crystal, space group, functional, result, expt.
Cs2CrCl6, Fm-3m, time-dependent LDA, position of the main maximum of −Im(1/ε) in TD-DFT 22.9 eV, -
NaScSe2, "R-3m, #166", r2SCAN+rVV10, volumetric mass density 4.15 g/cm3; signed distance to the hull of all other phases (positive above) -143 meV atom⁻¹; cohesive energy E_c 4.54 eV/atom, -
HgCdPCl, C2/m, r2SCAN+rVV10, volumetric mass density 6.54 g/cm3; signed distance to the hull of all other phases (positive above) 93 meV atom⁻¹; cohesive energy E_c 2.25 eV/atom, -
Ta2N3, "P-4m2, #115", r2SCAN, electron-phonon resistivity at 300 K along the direction of highest conductivity 46.85 μΩ-cm; ratio of the resistivity along the least conductive direction to that along the most conductive 4.33; r2SCAN electron-phonon resistivity at 77 K in the Ziman approximation 8.60 μΩ-cm; r2SCAN phonon-limited TCR at 300 K 0.40 % per K; r2SCAN Drude scattering time τ at 300 K 4.8 fs; ħω_p (r²SCAN) 4.03 eV, -
Ba2ZnH2, "I4/mmm, #139", r2SCAN+rVV10, volumetric mass density 4.30 g/cm3; signed distance to the hull of all other phases (positive above) 88 meV atom⁻¹; cohesive energy E_c 2.54 eV/atom; total density of states (TDOS) at E_F 0.43 per eV per atom, -
NaAu2Si2, "I4/mmm, #139", r2SCAN, heat of formation -0.16 eV/atom, -
RbNa2CuO2, "Pnnm, #58", r2SCAN, heat of formation -1.22 eV/atom, -
KCo2P2, "I4/mmm, #139", r2SCAN+rVV10, magnetic moment per atom 0.00 μ_B/atom, -
ThSb, "Fm-3m, #225", r2SCAN, planar-surface α_s 56 %; −ε_1/ε_2 at 633 nm 0.00; reflectivity R(λ = 633 nm) 25 %; daylight transmittance at a film thickness of 10 nm 51 %, -
full-Heusler YPd2Sb, -, r2SCAN, width of the hyperbolic energy window 0.00 eV; C*_ab 23; L* 80; CIE a* 1; color coordinate b* 23; smallest eigenvalue of the plasma frequency tensor 3.49 eV, -
Mo2MnB4, Immm, r2SCAN, magnetic moment per atom 0.00 μ_B/atom, -
KCl3, "P4/mmm, #123", r2SCAN+rVV10, mean atomic volume 30.8 Å^3/atom, -
Ta2Ru3RhB4, "P1, #1", r2SCAN, magnetic moment per atom 0.07 μ_B/atom, -
YAuCl6, "C2, #5", HSE06, theoretical min. direct gap 2.28 eV, -
LiInS2, "Pna2_1, #33", r2SCAN, "maximum thickness-extensional electromechanical coupling k_t² 2.7 %; maximum longitudinal piezoelectric strain coefficient 7.8 pC/N; piezoelectric coefficient e_33 along the direction of its maximum 0.37 C m⁻²; largest transverse piezoelectric stress coefficient e31,f of a film clamped in plane 0.33 C m⁻²; maximum piezoelectric voltage constant g_33 105.0 mV m/N; maximum energy harvesting figure of merit e31,f²/ε 1.5 GPa", -
tetragonal SnF2, -, "an independent-particle absorption spectrum (r2SCAN+rVV10, shifted to HSE06's gap)", birefringence at a wavelength of 589 nm 0.031; real part of the complex refractive index at 589 nm 1.90; theoretical blueshift of the optical absorption onset from the electronic band gap 0.70 eV, -
LuCu2Se2I, "R3m, #160", "a calculation of effective masses (r2SCAN on HSE06's structure, without spin-orbit coupling)", mean hole effective mass m_h* 0.894 m₀; conduction-band density of states effective mass 3.523 m₀; m*_e along the lightest axis 0.434 m₀; largest principal value of the conduction-band effective mass tensor 22.752 m₀; splitting between the lowest and next conduction bands at the conduction band minimum 1.04 eV; hole DOS mass 1.739 m₀, -
K3NbTe3Se, Pnma, "r2SCAN, of the electrons alone, at long wavelengths", n_max − n_min 0.207; refractive index (RI) 2.266, -
NaMn2AuAs2, "I4mm, #107", r2SCAN+rVV10, volumetric mass density 5.95 g/cm3; signed distance to the hull of all other phases (positive above) 67 meV atom⁻¹; cohesive energy E_c 3.42 eV/atom, -
LiAlBr4, Cmcm, LDA, static dielectric constant κ 6.9, -
In2Te3, Pmmn, "r2SCAN+rVV10, averaged at 300 K", mean hole effective mass m_h* 0.57 m₀, "In2Te3 (α, cubic, F-43m): hole mass = 1.1 m_e"
SrZnNBr, "Cmcm, #63", r2SCAN, mean atomic volume 25.0 Å^3/atom, -
LaRu2IrSi2, "Cmmm, #65", r2SCAN, mean atomic volume 16.7 Å^3/atom, -
La2MgTiO6, Pmma, r2SCAN, theoretical VBM–CBM gap 3.28 eV, -